| Crystal | Symmetry | Method | Result |
|---|---|---|---|
| Sc<sub>5</sub>Ge<sub>2</sub>Te<sub>2</sub> | Cmce, no. 64 | r2SCAN meta-GGA | volume magnetization μ<sub>0M</sub> 0.12 T; spin polarization at E<sub>F</sub> -13 % |
| intermetallic Ti<sub>3</sub>Nb<sub>3</sub>Bi<sub>2</sub> | R32, no. 155 | r2SCAN meta-GGA | volume magnetization μ<sub>0M</sub> 0.13 T; spin polarization at E<sub>F</sub> -9 % |
| ordered Ni<sub>3</sub>In<sub>0.2</sub>Al<sub>0.8</sub> | P4/mmm, no. 123 | r2SCAN meta-GGA | volume magnetization μ<sub>0M</sub> 0.23 T; spin polarization at E<sub>F</sub> -62 % |
| Pu7GeCl12 | R-3 | r2SCAN+U | volume magnetization μ<sub>0M</sub> 0.70 T; spin polarization at E<sub>F</sub> 100 % |
| Eu<sub>2</sub>ZnSi<sub>2</sub>O<sub>7</sub> | P-42<sub>1</sub>m, no. 113 | r2SCAN meta-GGA | volume magnetization μ<sub>0M</sub> 0.99 T; spin polarization at E<sub>F</sub> 97 % |
| intermetallic Ti<sub>5</sub>CrRu<sub>6</sub> | Immm, no. 71 | r2SCAN meta-GGA | volume magnetization μ<sub>0M</sub> 0.15 T; spin polarization at E<sub>F</sub> 48 % |
| Np2AsON | P3m1 | r2SCAN meta-GGA | volume magnetization μ<sub>0M</sub> 0.80 T; spin polarization at E<sub>F</sub> 100 % |
| CeCuOS | P4/nmm | r2SCAN meta-GGA | volume magnetization μ<sub>0M</sub> 0.18 T |
| copper plutonium bromide (CuPuBr<sub>5</sub>) | C2/c, no. 15 | r2SCAN+U+rVV10 | volume magnetization μ<sub>0M</sub> 0.20 T |
| CeCo2Ge2 | I4/mmm, #139 | r2SCAN meta-GGA | volume magnetization μ<sub>0M</sub> 0.14 T; spin polarization at E<sub>F</sub> -17 % |
| mercury plutonium bromide (HgPuBr<sub>6</sub>) | C2/m, no. 12 | r2SCAN+rVV10 | volume magnetization μ<sub>0M</sub> 0.18 T |
| intermetallic Ba<sub>3</sub>Sr<sub>3</sub>AuIn<sub>2</sub> | P-62m, no. 189 | r2SCAN meta-GGA | volume magnetization μ<sub>0M</sub> 0.058 T; spin polarization at E<sub>F</sub> -22 % |
| intermetallic WPt<sub>6</sub>In | P4/mmm, no. 123 | r2SCAN meta-GGA | volume magnetization μ<sub>0M</sub> 0.062 T; spin polarization at E<sub>F</sub> 26 % |
| LaYMg3 | Imma | r2SCAN meta-GGA | volume magnetization μ<sub>0M</sub> 0.015 T; spin polarization at E<sub>F</sub> -2 % |
| Ca<sub>3</sub>Ac<sub>2</sub>Sb<sub>3</sub>O<sub>14</sub> | C2/m, no. 12 | r2SCAN meta-GGA | volume magnetization μ<sub>0M</sub> 0.038 T; spin polarization at E<sub>F</sub> -96 % |
| potassium magnesium zinc fluoride (K<sub>2</sub>MgZn<sub>3</sub>F<sub>12</sub>) | R-3m, no. 166 | r2SCAN meta-GGA | volume magnetization μ<sub>0M</sub> 0.087 T; spin polarization at E<sub>F</sub> -100 % |
| BaCu2GaSe4 | I-42m | r2SCAN meta-GGA | volume magnetization μ<sub>0M</sub> 0.014 T; spin polarization at E<sub>F</sub> 5 % |
| Sc6Mg2CN | Fm-3m | r2SCAN meta-GGA | volume magnetization μ<sub>0M</sub> 0.088 T; spin polarization at E<sub>F</sub> -55 % |
| CuMnNpS4 | Imma | r2SCAN meta-GGA | volume magnetization μ<sub>0M</sub> 0.57 T; spin polarization at E<sub>F</sub> 100 % |
| cobalt aluminum silicide (Co<sub>3</sub>Al<sub>2</sub>Si<sub>3</sub>) | P-1, no. 2 | r2SCAN meta-GGA | volume magnetization μ<sub>0M</sub> 0.12 T; spin polarization at E<sub>F</sub> -18 % |
| KAm(SO<sub>4</sub>)<sub>2</sub> | P-1, no. 2 | r2SCAN meta-GGA | volume magnetization μ<sub>0M</sub> 0.43 T |
| CaRu3O12 | R3c | r2SCAN meta-GGA | volume magnetization μ<sub>0M</sub> 0.078 T; spin polarization at E<sub>F</sub> 100 % |
| La6AlBi | P4/mmm, #123 | r2SCAN meta-GGA | volume magnetization μ<sub>0M</sub> 0.011 T; spin polarization at E<sub>F</sub> -2 % |
| sodium lithium cadmium fluoride (Na<sub>2</sub>LiCdF<sub>6</sub>) | P2<sub>1</sub>/c, no. 14 | r2SCAN meta-GGA | volume magnetization μ<sub>0M</sub> 0.096 T |